## Pt2ScY [P21/m], Pd substituting for Pt (10-fold site), 1 in 16
MACE-MPA-0 (machine-learned potential) results
substitution energy: 0.64 eV

## As4Ga2SiZn [I-42m], Cd substituting for Ga, 1 in 10
MACE-MPA-0 (machine-learned potential) results
substitution energy: 0.78 eV